{"compound": "TiMnFePt", "space_group": "Pmmm", "system": "+1.2% strain applied along the [001] axis", "method": "r²SCAN", "remark": "doubtful", "net spin moment [μB/atom]": 1.23}